Computed values

When tin substituting for bismuth in Bi1 In1 Mn2 O6 in R3, rhombohedral (1 of 4 replaced) is calculated with r2SCAN-L (remark: doubtful: it includes the strain energy of another functional's geometry), the energy of substitution is -0.20 eV. When Lu substituting for Sr in Sr2SnO4 in Cmce (1 in 8) is calculated with PBEsol, the energy of substitution is 0.19 eV. When copper substituting for nickel (site 1 of 2) in delta-Ni2Si (1 of 16 replaced) is calculated with r2SCAN-L (remark: doubtful: it includes the strain energy of another functional's geometry), the energy of substitution is 0.78 eV. When La substituting for Sr in SrHgPb in Cmc21 (1 in 8) is calculated with HSE06, the energy of substitution is -0.07 eV. When P substituting for O (4-fold site) in LuTaO4 in P2/c (1 in 16) is calculated with MACE-MPA-0 (machine-learned potential), the energy of substitution is 7.32 eV. We ran r²SCAN on cadmium substituting for iron in Fe2 Mg1 O4 in P2/m, monoclinic (1 of 8 replaced) (remark: doubtful: it includes the strain energy of another functional's geometry) and found that its energy of substitution is 2.63 eV. When Sn substituting for In in Ag4InBi in F-43m (1 in 4) is calculated with r²SCAN (remark: doubtful), the energy of substitution is 0.12 eV. We ran BLYP on lithium substituting for copper in Al3 Cu1 Pt4 Sr2 in P-4m2, tetragonal (1 of 4 replaced) (remark: doubtful: it includes the strain energy of another functional's geometry) and found that its energy of substitution is -0.86 eV. We ran r2SCAN+D3(BJ)-ATM on platinum substituting for vanadium in tetragonal VIr (1 of 16 replaced) and found that its energy of substitution is 0.26 eV. We ran r²SCAN on Te substituting for Sn in chalcopyrite CdSnAs2 in I-42d (1 in 8) and found that its energy of substitution is 2.09 eV. We ran HSE06 on tin substituting for aluminum in Al1 Pt1 Zn2 in P6_3/mmc, hexagonal (1 of 8 replaced) and found that its energy of substitution is 1.20 eV. We ran HSE06 on Se substituting for As (site 1 of 3) in GaAl6As7 in R3 (1 in 28) (remark: doubtful: it includes the strain energy of another functional's geometry) and found that its energy of substitution is 0.77 eV. When rhodium substituting for tin in L12 Ni3Sn (1 of 8 replaced) is calculated with PET-OMat-S (machine-learned potential), the energy of substitution is 1.33 eV. We ran r2SCAN+rVV10 on selenium substituting for oxygen (site 4 of 4) in F1 Fe1 Na1 O4 S1 in P-1, triclinic (1 of 16 replaced) and found that its energy of substitution is 3.74 eV. When B substituting for Sn in alpha-PbO2-type SnO2 in Pbcn (1 in 8) is calculated with MACE-MPA-0 (machine-learned potential), the energy of substitution is 1.75 eV. When Ti substituting for Ta in TaNi5 in Cmmm (1 in 6) is calculated with PET-OMAD-S (machine-learned potential), the energy of substitution is -0.38 eV.